{"formula": "Ca2ZrSnO6", "sg": "Fm-3m", "xc": "GGA-PBEsol", "density [g/cm³]": 4.790, "mean distance to the nearest neighbour [Å]": 2.191, "lattice constant a [Å]": 8.120, "mean distance from the Ca site to its 12 nearest neighbours [Å]": 2.871}
{"formula": "tetragonal K2MgCrF6", "sg": "I4/mmm, No. 139", "case": "under 5 GPa", "xc": "GGA-PBEsol", "net moment [μB/atom]": 0.40}
{"formula": "CsLaMoO5", "sg": "P4/nmm", "case": "at 3 GPa", "xc": "GGA-PBEsol", "volume [Å³/atom]": 17.2}
{"formula": "HfSiO4", "sg": "Cmmm", "case": "+1.2% biaxial strain in the (001) plane", "measured": "unstrained HfSiO4 (tetragonal, I41/amd): density 7 g/cm³ (298 K)", "xc": "GGA-PBE", "lattice constant a [Å]": 6.454, "lattice constant b [Å]": 6.658, "lattice constant c [Å]": 2.958, "density [g/cm³]": 7.069, "mean distance to the nearest neighbour [Å]": 1.875, "shortest distance from Hf to its first shell of neighbours [Å]": 2.053}
{"formula": "orthorhombic BaHfInSi2", "sg": "Cmmm, No. 65", "case": "under 0.5 GPa", "xc": "GGA-PBE", "longest distance from Si to its first shell of neighbours [Å]": 2.822, "change in volume [%]": -0.896}
{"formula": "rhombohedral CsSr4", "sg": "R-3m, No. 166", "xc": "GGA-PBEsol", "volume [Å³/atom]": 57.5}
{"formula": "trigonal Au2Co7Sn3", "sg": "P3m1, No. 156", "xc": "GGA-PBE", "density of states within about 0.4 eV of the Fermi level [states/eV per atom]": 1.066, "spin polarisation near the Fermi level [%]": -58.03, "largest spin moment on one atom [μB]": 1.623}
{"formula": "trigonal CoIr2", "sg": "P-3m1, No. 164", "case": "biaxially strained by +2% in the (0001) plane", "xc": "r²SCAN", "calculated band gap [eV]": 0.00}
{"formula": "BiSb3S6", "case": "2D sheet, +1.6% in-plane biaxial strain", "xc": "HSE", "electron affinity [eV]": 5.02}
{"formula": "Mo6IrPt", "sg": "Pm-3", "case": "+1.12% shear strain between [110] and [001]", "xc": "PET-OMat-S (machine-learned potential)", "energy relative to the unstrained cell [meV/atom]": 0.373, "shear stress [GPa]": 0.707}
{"formula": "hexagonal InBN2", "sg": "P-6m2, No. 187", "xc": "DFT-LDA", "energy of formation [eV/atom]": 0.99}
{"formula": "delta-WN", "sg": "P-6m2", "case": "on the lattice of WC", "xc": "GGA-PBE", "resistivity times mean free path, ρλ (in the basal plane) [10⁻¹⁶ Ω m²]": 6.024, "resistivity times mean free path, ρλ (along c) [10⁻¹⁶ Ω m²]": 4.995}